Computed values

When the etch step *Ga + *OH + HF(g) + NH3(g) → *Ga-F + H2O(g) + NH3(g) (HF turning OH into H2O, with NH3 as the proton's relay) on GaN(10-10) passivated with a single OH on every outermost Ga and a single H on every outermost N (0.99 nm² cell) is calculated with r2SCAN+rVV10 (remark: the saddle covers only a later part of the step; charges from the smooth valence density), the Bader charge of the reacting O atom at the transition state is -1.31 e, the Bader charge of the reacting F atom at the transition state is -0.81 e and the Bader charge of the reacting N atom at the transition state is -1.35 e.
We ran DD-r2SCAN on the Na_Al defect in sapphire (Al2O3) (net spin 1 μB at charge -1 and 0 μB at charge -2) (remark: from an extrapolated curve; such barriers missed their lab check, and real ones can be far lower) and found that its classical capture barrier from the configuration-coordinate curves (hole capture at charge -2) is 0.24 eV.
When Ti(CH3)2Cp2 adsorbed on Si/Ti-terminated Ti5Si3(0001) is calculated with optB88-vdW//rev-vdW-DF2 (remark: the same calculation in rev-vdW-DF2 missed its lab check; the program warned about an electronic state), the adsorption energy (negative if bound) is -1.82 eV and the formation energy (against Ti(s), CH4(g) and H2(g)) is 9.46 eV.
We ran DFT-r2SCAN on vacancy-mediated migration of K in NbSi2 in P6_222 (on Si's site, paired with a vacancy of Si) (remark: this method missed its lab check) and found that its activation energy of diffusion at a fixed vacancy concentration is 0.09 eV.
When a surface Ru atom (bonded to 9 Ru, and to C of the adsorbate; level with the adsorbate-free surface's top heavy atom) beside reacted Ru(EtCp)2 (rearranged) on pristine ruthenium (0001) substrate (coverage 0.99 per nm²) is calculated with r2SCAN+rVV10 (remark: other products may be lower), the shortest bond length Ru-Ru is 2.58 Å, the longest bond length Ru-Ru is 2.75 Å and the bond length Ru-C (to the adsorbate) is 2.19 Å.
When the (C_O + La_Hf) complex in baddeleyite-type HfO2 (charge -2, spin 1/2, on the O site with 4 Hf at a mean 2.20 Å, about C1 symmetry, nucleus: La with 6 O at 2.25 to 2.46 Å and 1 C at 2.37 Å, part of the defect, 2.37 Å from the atom with the most spin) is calculated with DFT-HSE06 (remark: the isotropic part lacks core polarization), the principal ¹³⁹La hyperfine value (smallest in size) is 259 MHz, the principal ¹³⁹La hyperfine value (middle in size) is 260 MHz and the principal ¹³⁹La hyperfine value (largest in size) is 474 MHz.
We ran HSE06 band edges on the r2SCAN+rVV10 line-up on ferroelectric orthorhombic (Pca2_1) ZrO2(001) sandwiched between short-circuited Co-terminated CoSi2(001) electrodes (8 cation planes thick, fluorite-type CoSi2 strained to fit the film, abrupt single-domain model, polarization counted from cubic fluorite) (remark: this method missed its lab check) and found that its hole barrier (interface that the polarization points toward) is 2.33 eV.
We ran DFT-r2SCAN on anatase TiO2 (I41/amd) with Zr/(Zr+Ti) = 6.25% (1.8×10²¹ cm⁻³) (periodic array of neutral dopants, at the undoped r2SCAN lattice, no spin-orbit coupling) (remark: the same calculation in HSE06 missed its lab check) and found that its calculated change in the band gap on doping (between the host-like band edges) is 0.052 eV.
When the Mo_Ti defect in tetragonal SrTiO3 in I4/mcm (net spin 0 μB at charge +2 and 1 μB at charge +1) is calculated with HISS + one-dimensional multiphonon theory with HSE06 coupling (remark: the carrier changes its orbital on the way; depends on the cell's size; may include a distortion of the host itself; from an extrapolated curve; such values missed their lab check badly, and real capture can be far faster), the direct multiphonon capture cross-section at 300 K (electron capture at charge +2) is 1.5e-14 cm².
We ran DFT-r2SCAN on hafnium interstitial in amorphous HfO2 (Fermi level at mid-gap) (remark: not checked against measurements; a learned potential made the glass) and found that its most stable charge state is 4 e.
We ran DFT-HSE06 on interstitial H near the interface of nitrided SiO2 on Si(110) (5.1 Å into the amorphous SiO2 from interface 2, bonded to 1 O at charge +1, bonded to 1 Si at charge -1) (remark: one site in one model; shallow levels aren't counted; its depth differs with its charge) and found that its stable charge with the Fermi level at the VBM of Si is 1 e and its stable charge with the Fermi level at the CBM of Si is -1 e.
When Pt diffusion along the Σ5 (210)[001] symmetric tilt grain boundary in fcc Ir is calculated with DFT-r2SCAN (remark: this method missed its lab check), the activation energy including any defect formation (along [001]) is 3.06 eV, the activation energy including any defect formation (along [1-20]) is 3.20 eV, the activation energy in the easiest direction minus the bulk's is -1.09 eV and the activation energy in the easiest direction minus the bulk's, plus the segregation energy is -1.59 eV.
When the aqueous cleavage of the Si-H bond of Si-H at a corner of a ten-atom cage cut from silicon and capped with H, as on a (111) face (a cluster model of silicon) by water (helped by H3PO4) (3 further explicit waters, etchant at 1 mol/L, associative path) is calculated with PBE0-D3(BJ)/SMD//B3LYP-D4 (remark: this method missed its lab check; in ωB97M-V/SMD it lies below a neighboring minimum, so is no barrier from that side), the Gibbs energy of the first transition state relative to the separated reactants (Si-O forms and H transfer, 25 °C) is 134.9 kJ/mol.
When interstitial F diffusion in NbC in Fm-3m (at rest F takes a site of C and pushes that atom out) is calculated with RPBE on rescaled r2SCAN geometries (remark: not checked against measurements), the migration barrier for diffusion in three dimensions (without zero-point energy) is 2.14 eV and the migration barrier for diffusion in three dimensions (with zero-point energy from r2SCAN) is 2.15 eV.
When gallium interstitial in amorphous Ni55W45 (relaxed from the largest voids, mean over sites) is calculated with DFT-r2SCAN (remark: not checked against measurements; a learned potential made the glass), the solution energy (against bulk Ga) is -0.40 eV.
We ran RPBE on interstitial C at the Σ7 (321)[-111] symmetric tilt grain boundary in bcc W (one C atom per 0.38 nm² of boundary, pulled along its normal at 0 K with the lateral lattice held, 60-site bicrystal 5.5 Å across at its narrowest with boundaries 13 Å apart) (remark: not checked against measurements) and found that its last normal stress before it first gives way is 25.7 GPa.
When the GeF3-SnH3 + HO2⁻ reaction in aqueous solution (Ge–Sn bond oxidation, GeSn cluster model) (3 further explicit waters, etchant at 1 mol/L, multistep oxidation) is calculated with ωB97M-V/SMD//B3LYP-D4 (remark: this method missed its lab check), the Gibbs energy of the reactant complex relative to the separated reactants (25 °C) is 54.4 kJ/mol, the Gibbs energy of the first intermediate relative to the separated reactants (adduct, 25 °C) is 22.8 kJ/mol, the Gibbs energy of the second intermediate relative to the separated reactants (adduct, 25 °C) is -20.0 kJ/mol, the Gibbs energy of the third transition state relative to the separated reactants (Ge-O breaks, 25 °C) is -19.0 kJ/mol, the Gibbs energy of the third intermediate relative to the separated reactants (adduct, 25 °C) is -35.1 kJ/mol and the Gibbs energy of the fourth transition state relative to the separated reactants (Sn-O forms, Ge-Sn breaks and Ge-O breaks, 25 °C) is 17.8 kJ/mol.
We ran r2SCAN on HSE06 geometries on the Cd_Si defect in α-quartz SiO2 (charge -1, spin 1/2, about C1 symmetry, nucleus: Si with 4 O at 1.60 to 1.66 Å, 1.66 Å from the atom with the most spin) (remark: the isotropic part lacks core polarization) and found that its isotropic ²⁹Si hyperfine coupling a is 37.4 MHz and its axial ²⁹Si hyperfine coupling b (A∥ = a + 2b) is -0.88 MHz.
When a vanadium-on-Si substitution paired with interstitial H in 4H-SiC (in its lowest form at each charge) is calculated with DFT-r2SCAN (remark: not checked against measurements), the transition level above valence band (+1/0) is 1.06 eV, the pressure coefficient of the transition level's height above the valence band (+1/0) is 4 meV/GPa and the pressure coefficient of the transition level's depth below the conduction band (+1/0) is -1 meV/GPa.
We ran PBEsol ΔSCF on r2SCAN+rVV10 geometries on a Si atom (in Cl5Si2; bonded to 3 Cl and Si) of reacted Si2Cl6 (split into Cl5Si2 (on As) and Cl (on Ga)) on bare GaAs(110) surface (coverage 0.74 per nm²) (remark: its lab check passed, but had no case like this; other products may be lower) and found that its core-level Si 2p3/2 binding energy (from the vacuum level of the adsorbate-free surface, calibrated to one measured line) is 107.67 eV.
When the SiH3–H bond-breaking step SiH4* → SiH3* + H* on Si-terminated TaSi2(10-12) with 7.9 CH3 nm⁻² preadsorbed (1.53 nm² cell) is calculated with r2SCAN+rVV10//rev-vdW-DF2 (remark: the same calculation in rev-vdW-DF2 missed its lab check on clean surfaces' barriers; the layer has a lower arrangement that the search missed; the surface itself rearranges; the layer rearranges into a higher form than its reference, and a lower one may exist), the energy of the transition state less that on the clean surface, both relative to the gas is 0.03 eV.
We ran DFT-r2SCAN on interstitial Pt diffusion in C-type Y2O3 (path: the lowest for long-range travel, charge 0) (remark: not checked against measurements) and found that its lowest principal value of the saddle's elastic dipole less the ground state's orientation average (positive if it expands the crystal) is -17.9 eV, its middle principal value of the saddle's elastic dipole less the ground state's orientation average (positive if it expands the crystal) is -7.3 eV and its highest principal value of the saddle's elastic dipole less the ground state's orientation average (positive if it expands the crystal) is 2.5 eV.
We ran one-shot HSE06 on r2SCAN+rVV10 orbitals and geometries on a free-standing (001) film of 6 cation layers cut from polar orthorhombic (Pca21) ZrO2 (polar axis c, 1×2 cell, with 2 × (OH⁻ added on the positive face and H⁺ added on the negative face), doped with 1 Ca for Zr and 1 O vacancy per 53 Å² cell, dopants in the outermost cation layer at the polarization's positive face) (remark: not checked against measurements; the doped film is only metastable) and found that its solution energy (taking up rock-salt CaO and giving off monoclinic ZrO2) is -0.604 eV per Ca.
When Sr on Ga's site in β-Ga2O3 in C2/m (on the Ga site with 6 O neighbours at a mean 2.00 Å, net spin 1 μB at charge +2 and 2 μB at charge +1) is calculated with HISS (remark: the same atoms are lower as another defect; the spin is unsure; may be a broken-symmetry spin state), the mass-weighted displacement ΔQ between the charge states (+2/+1) is 2.64 amu^½ Å and the largest displacement of an atom between the charge states (+2/+1) is 0.19 Å.
We ran DFT-HSE06 on N on O's site near the interface of amorphous Al2O3 on amorphous In3GaZn2O8 (6.9 Å into the amorphous In3GaZn2O8 from interface 1, at a site bonded to 1 Ga + 1 In + 2 Zn) (remark: one site in one model; a metastable level; the glass itself may hold the carrier; includes a wider rearrangement of the stack; not converged with the cell's size; this method missed its lab check; includes rebonding) and found that its vertical level above valence band of amorphous In3GaZn2O8 (charge +1 to +2) is 0.12 eV, its relaxation energy after the vertical transition (charge +1 to +2) is 1.82 eV and its mass-weighted displacement ΔQ between the charge states (+2/+1) is 17.7 amu^½ Å.
We ran (RPA+rSE)@PBEsol//r2SCAN+rVV10 on the reaction HF(g) → HF(surface, split or whole) on hydroxylated monoclinic ZrO2(001), with 7.5 bridging OH per nm², after adsorbing 5.6 HF per nm² (1.07 nm² cell) (remark: not checked against measurements; a lower structure may exist; a rebuilt layer, which a real surface needn't reach; rSE may overbind here) and found that its mean reaction energy (from zero up to this coverage) is -1.54 eV.
When the ligand transfer F* + HI → I* + HF, which hands I to a top Li atom (originally bonded to 5 F) on (100) LiF (1.18 nm² cell) is calculated with ωB97M-V//r2SCAN+rVV10 (remark: not checked against measurements; the ligand ends on another atom), the reaction energy (from the separated reactants to the separated products) is 0.41 eV.
We ran r2SCAN with half a core hole on an O atom (neighbours Zn at 1.98 Å (which has 5 O), In at 2.06 Å (5 O), In at 2.11 Å (5 O)) in amorphous In-Ga-Zn-O (In:Ga:Zn = 4:1:1) (defect-free, quenched sample 7, rearranged to a lower form, 1 eV broadening, energy scale calibrated to ZnO's measured peak) (remark: not checked against measurements; a learned potential made the glass) and found that its peak cross-section of the O K-edge absorption (1st of 3 peaks) is 1.03 Mb, its peak cross-section of the O K-edge absorption (2nd of 3 peaks) is 0.79 Mb and its peak cross-section of the O K-edge absorption (3rd of 3 peaks) is 0.46 Mb.
When the gas-phase dissociative ionization e⁻ + Ru(allyl)(CO)2 → Ru(CO)2⁺ + allyl + 2 e⁻ is calculated with CCSD(T)//ωB97X-D3(BJ) (remark: not checked against measurements), the thermochemical threshold energy at 0 K is 10.76 eV.
When an O atom (neighbours Ga at 1.85 Å (which has 5 O), Ga at 1.85 Å (4 O), Ga at 1.98 Å (5 O)) in In-Ga-O in the amorphous phase (In:Ga at. ratio 1:2) (defect-free, quenched sample 2, 1 eV broadening, energy scale calibrated to ZnO's measured peak) is calculated with r2SCAN with a full core hole (remark: such values missed their lab check; a learned potential made the glass), the onset of the O K-edge absorption (where the cross-section reaches 0.25 Mb) is 532.85 eV, the centroid of the O K-edge absorption (over 528 to 548 eV) is 538.73 eV, the peak energy of the O K-edge absorption (1st of 3 peaks) is 535.0 eV, the peak energy of the O K-edge absorption (2nd of 3 peaks) is 537.1 eV and the peak energy of the O K-edge absorption (3rd of 3 peaks) is 540.5 eV.
When the Co_C defect in C in Fd-3m (charge 0, spin 1/2, about C2v symmetry, nucleus: C with 3 C at 1.48 to 1.52 Å and 1 Co at 1.73 Å, 1.73 Å from the atom with the most spin, mean of 2 alike) is calculated with DFT-HSE06, the isotropic ¹³C hyperfine coupling a is 22.8 MHz, the axial ¹³C hyperfine coupling b (A∥ = a + 2b) is 18.6 MHz, the net spin on the atom (in its Voronoi cell) is 0.144 electrons, the net s spin on the atom (in its PAW sphere) is 0.006 electrons and the net p spin on the atom (in its PAW sphere) is 0.090 electrons.
We ran CCSD(T)//ωB97X-D3(BJ) on the gas-phase dissociative electron attachment e⁻ + YH(OEt)2 → YH(OEt)⁻ + OEt (remark: not checked against measurements; a structure keeps a stray imaginary mode) and found that its thermochemical threshold energy at 0 K is 4.04 eV.